LaCoPdP2 (P4/nmm) by DFT-r2SCAN => elastic constant (C11) 233 GPa, elastic constant (C12) 93.2 GPa, elastic constant (C13) 102 GPa, elastic constant (C33) 249 GPa, elastic constant (C44) 90.9 GPa, elastic constant (C66) 60.7 GPa
Y6Mg23Ru (Fm-3m) by DFT-r2SCAN => interband ε2 (0.5 eV) 122, interband ε2 (0.75 eV) 81, interband ε2 (1 eV) 50, interband ε2 (1.25 eV) 51, interband ε2 (1.5 eV) 29, interband ε2 (2 eV) 19
Sr5Si3H (I4/mcm) by DFT-r2SCAN => plasma frequency 1.02 eV, rms Fermi velocity 1.60 ×10⁵ m/s, resistivity times mean free path 81.7 ×10⁻¹⁶ Ω m², lowest plasma frequency 0.92 eV, highest plasma frequency 1.20 eV, resistivity times mean free path along best axis 56.1 ×10⁻¹⁶ Ω m²
Ca2Ni3Ge2 (C2/m) by DFT-r2SCAN => width of hyperbolic range 0.00 eV, mean interband ε2 from 800 to 2500 nm 30
C4H4MnN8O2 (P21/c) by r2SCAN+rVV10 => electrons per atom (filled shells, Mn 3d) 5.2, band centre from the valence band top (filled shells, Mn 3d) -2.21 eV, electrons per atom (filled shells, C 2p) 2.5, band centre from the valence band top (filled shells, C 2p) -6.89 eV, electrons per atom (filled shells, O 2p) 4.5, band centre from the valence band top (filled shells, O 2p) -4.72 eV
FeTeCl7 (P1) by r2SCAN+U+rVV10 => formation energy -0.85 eV per atom
Ga5P3Te2S (Pmm2) by DFT-r2SCAN => elastic constant (C44) 40.2 GPa, elastic constant (C55) 48.1 GPa, elastic constant (C66) 19.5 GPa
Sr3Zn4Ge2 (C2/m) by DFT-r2SCAN => elastic constant (C11) 79.6 GPa, elastic constant (C12) 28.3 GPa, elastic constant (C13) 24.9 GPa, elastic constant (C22) 109 GPa, elastic constant (C23) 25.2 GPa, elastic constant (C33) 92.1 GPa
C10H15LiO2S (P-1) by r2SCAN+rVV10 => formation energy -0.20 eV per atom
C10H11N3O3 (Cc) by DFT-HSE06 => calculated band gap 3.22 eV
RbC2N3 (P2_1/c) by DFT-r2SCAN => electron density of states mass 8.7 m_e, effective density of conduction states at 300 K 6.4e+20 per cm³, distance to the next conduction band 0.00 eV, hole mass 14 m_e, hole density of states mass 13 m_e, effective density of valence states at 300 K 1.2e+21 per cm³
TbRh3B (Pm-3m) by DFT-r2SCAN => field gradient Vzz (Tb) 0.00 ×10²¹ V/m², field gradient Vzz (Rh) -3.95 ×10²¹ V/m², field gradient's asymmetry (Rh) 0.00, field gradient Vzz (B) 0.00 ×10²¹ V/m²
TlAgYCl5 (C2/c) by r2SCAN+rVV10 => calculated least direct gap 3.94 eV, calculated band gap with spin-orbit coupling 3.54 eV
Ce2I3Cl3 (P-6) by r2SCAN+U shifted to the HSE06 gap => refractive index at long wavelengths 2.03, electronic permittivity 4.10, refractive index at 589 nm 2.08, birefringence at long wavelengths 0.036, birefringence at 589 nm 0.041, Abbe number 27
Hf4MnIr2 (R-3m) by DFT-r2SCAN => interband ε2 (3 eV) 17, interband ε2 (5 eV) 10
Ca3LaIr2 (C2/m) by DFT-r2SCAN => electrons per atom (filled shells, La 5d) 2.3, band centre from the Fermi level (filled shells, La 5d) -2.15 eV, electrons per atom (filled shells, La 4f) 0.2, band centre from the Fermi level (filled shells, La 4f) -1.61 eV, electrons per atom (filled shells, Ir 5d) 8.5, band centre from the Fermi level (filled shells, Ir 5d) -2.07 eV